Computed values

At the TASK level, O-vacancy defect near the interface of an amorphous Al2O3 film on amorphous InGaZnO4 (z = 6.6 Å into a-InGaZnO4 (z = 0 at interface 2), bonding neighbors: 2 Ga, 1 In, 1 Zn) (remark: one site in one model; a metastable level in HSE06; includes a wider rearrangement of the stack; not converged with the cell's size; the same calculation in HSE06 missed its lab check) shows a transition level above valence band of amorphous InGaZnO4 (+1/0) of 1.45 eV. According to DFT-r2SCAN, an O vacancy with added H near the interface of amorphous SiO2 on amorphous InGaZnO4 (5.6 Å into the amorphous SiO2 from interface 1) (remark: one site in one model; one charge is only metastable; the passivant doesn't stay bonded at the defect; an unsure charge correction; its depth differs with its charge; the same calculation in HSE06 missed its lab check) has a transition level above valence band of amorphous InGaZnO4 (+3/+2) of 2.50 eV.